Computed values

At the DFT-HSE06 level, a randomly mixed alloy of CuAl0.233Sc0.767O2 (P63/mmc, hexagonal) shows a calculated band gap in the presence of spin-orbit coupling of 3.58 eV, a calculated minimum direct energy gap of 3.82 eV and a calculated band gap bowing parameter of 0.75 eV.
At the r2SCAN with HSE06 band edges level, Be_B in beta-SnB4O7 (4b (0.25 0.82 0.91), allowed μi giving the lowest defect E_form) (remark: further charges may be stable) shows an energy of defect formation with the Fermi level at the gap centre of -0.16 eV.
According to DFT-r2SCAN, a dilute Si solute in La4Rh3 (I-43d) (remark: it replaces Rh) has a heat of solution ΔH_sol at the solubility limit of 0.46 eV and a solute misfit volume of 6.7 Å³ per solute atom.
At the DD-RSH-CAM level, Va_O in ZnInAlO4 (Cmcm, orthorhombic) (8g (0.24, 0.51, 0.25)) (remark: further charges may be stable) shows a transition level (+2/0) above Ev of 3.56 eV and a transition level (+2/0) below Ec of 1.33 eV.
At the r2SCAN+rVV10 level, RbPaI6 (C2/m, monoclinic) shows a ΔHf of -1.22 eV/atom.
At the DFT-r2SCAN level, ErSF(001) surface (P4/nmm, tetragonal) (terminated by S over Er) (remark: 4f levels left out) shows a tensile surface stress τ averaged over in-plane directions of 3.5 N/m.
According to DFT-HSE06, Va_O in LuTaO4 (I41/a, tetragonal) has a double donor level (+2/+1) above Ev of 3.66 eV, a double donor level (+2/+1) below Ec of 2.35 eV, a donor level (+1/0) above Ev of 4.18 eV and a donor level (+1/0) below Ec of 1.82 eV.
According to r2SCAN+rVV10 with HSE06 band edges, Ag_i in AgGaTe2 (I-42d, tetragonal) has a donor level (+1/0) above Ev of 1.24 eV and a donor level (+1/0) below Ec of 0.01 eV.
According to DFT-HSE06, Be on C's site next to S on C's site in C (Fd-3m) (remark: at or just beyond a band edge in HSE06) has a donor level (+1/0) above Ev of -0.05 eV and a donor level (+1/0) below Ec of 5.36 eV.
At the r2SCAN with HSE06 band edges level, Pd_La in LaPdSbO6 (P312, trigonal) (in equilibrium with the competing phases the host would decompose into) shows an energy of defect formation with the Fermi level at the gap centre of 2.56 eV.
According to r2SCAN with HSE06 band edges, C_P in GaAl4P5 (Imm2, orthorhombic) (Wyckoff 4d, x = 0, y = 0.3, z = 0.75, most favourable chemical potentials for this defect) has an E_f(q = 0, EF = E_VBM) of 2.19 eV and an E_f(q = -1, EF = E_VBM) of 2.27 eV.
According to r2SCAN+rVV10, beta-AuSe(001) surface (C2/m, monoclinic) (terminated by half a plane of Au over Se) has a vertical relaxation of surface gold (negative towards the centre of the slab) of -1.10 Å.
At the DFT-HSE06 level, the (31-2) surface of Mg4ZnO5 (C2/m) (ending in Mg4ZnO5 over Mg4ZnO5, from the bulk band edges) shows a VBM depth below vacuum of 5.96 eV.
At the r2SCAN with HSE06 band edges level, S on N's site in BaSi6ON8 (Imm2) (site 4c at 0.23 0 0.44, in the growth that favours it most) shows an energy of defect formation with the Fermi level at the gap centre of 2.17 eV.
According to r2SCAN with HSE06 band edges, Co_Bi in BaBiSbO6 (P-31c, trigonal) (remark: further charges may be stable) has a number of unpaired spins in charge state +1 of 3, a number of unpaired spins in charge state 0 of 2 and a number of unpaired spins in charge state -1 of 1.
According to DFT-HSE06, YMgCuP2(10-12) surface (P3m1, trigonal) (terminated by P over YCu, from the bulk band edges) has an EA of 3.58 eV.
According to r2SCAN+U, Mn2VSbO6(10-1) surface (P21/c, monoclinic) (terminated by half a plane of O over half a plane of O and O, from the bulk band edges) has a VBM depth below vacuum of 6.13 eV.
According to r2SCAN with HSE06 band edges, N_S in Ga5As3S3 (Pmm2, orthorhombic) (Wyckoff position 2h (0.5, 0.34, 0.27)) (remark: further charges may be stable) has a number of unpaired spins in charge state 0 of 1 and a number of unpaired spins in charge state -1 of 0.00.
According to DFT-HSE06, a randomly mixed alloy of Pb0.743Ge0.257Te (Fm-3m, cubic) (remark: The cell didn't keep the structure that is given, since the atoms of one kind of site moved 0.10 Å together, so its values are those of a distorted form) has a calculated bandgap of 1.24 eV.
At the DFT-HSE06 level, Sr4AlNbO8(001) surface (P21/c, monoclinic) (terminated by Sr over O, from the bulk band edges) shows an EA of -0.43 eV.
According to DFT-r2SCAN, a random alloy of Cu3Sb0.625As0.375S4 (I-42m) has a mean separation between nearest-neighbor antimony and sulfur atoms of 2.43 Å and a mean separation between nearest-neighbor arsenic and sulfur atoms of 2.28 Å.
At the DFT-HSE06 level, a randomly mixed alloy of Sr4Hf1.857Ti1.143O10 (I4/mmm, tetragonal) shows a calculated bandgap of 4.24 eV.
According to DFT-r2SCAN, ScZr5N6(131) surface (C2/m, monoclinic) (terminated by ScZr5N6 over ScZr5N6) has a tensile surface stress τ averaged over in-plane directions of 3.7 N/m.
According to r2SCAN+rVV10, LiBiI4 (P2/m, monoclinic) has an exfoliation energy normalised by in-plane area of 11.8 meV/Å², a per-atom exfoliation energy of 63 meV atom⁻¹ and an interlayer binding energy for an energetically more favourable stacking of 12.9 meV/Å².
According to r2SCAN with HSE06 band edges, S_O in Au2O3 (Fdd2, orthorhombic) (16b lattice site, (x, y, z) = (0.02, 0.33, 0.13), host decomposition phases as chemical reservoirs) has an E_f(q = 0, EF = E_VBM) of 5.06 eV.
According to DFT-HSE06, BiInO3(111) surface (C2/c, monoclinic) (terminated by half a plane of O over Bi, from the bulk band edges) has a VBM depth below vacuum of 6.48 eV.
According to DFT-HSE06, a nearest-neighbor Si_Al–N_O pair in α-Al2O3 has a transition level (0/-2) above Ev of 7.28 eV and a transition level (0/-2) below Ec of 0.82 eV.
At the r2SCAN+rVV10 level, In2Te3(010) surface (Imm2, orthorhombic) (terminated by In over Te) shows a tensile surface stress τ averaged over in-plane directions of 0.4 N/m.
At the r2SCAN with HSE06 band edges level, interstitial H in SrCuScSe2S (Cmcm) shows a transition level (+1/-1) above Ev of 1.13 eV and a transition level (+1/-1) below Ec of 0.48 eV.
At the DFT-r2SCAN level, MnVO3-II(120) surface (terminated by O (out of MnO2) over O, MnO (out of MnO2) and 2 V) shows a work function Φ of 4.68 eV.
According to r2SCAN with HSE06 band edges, Mn_Cu in NaCuTiS3 (Pnma, orthorhombic) (remark: further charges may be stable) has a zero-phonon line for hole capture in charge state 0 of 0.73 eV, a Franck-Condon shift dFC for capture of a hole by a center of charge 0 of 0.34 eV, a mean energy of the phonons coupled to hole capture by a centre of charge 0 of 31 meV, a lower bound on the Huang–Rhys factor S for hole capture in charge state 0 of 11.0, a classical hole capture barrier (q = 0) of 0.12 eV and a PL band maximum ħω_max for radiative capture of a VBM hole in charge state 0 of 0.40 eV.
According to r2SCAN with HSE06 band edges, S_F in Mg5(BO3)3F (Pnma, orthorhombic) (in the growth environment that most promotes this defect) (remark: further charges may be stable) has an energy of defect formation with the Fermi level at the gap centre of 3.13 eV.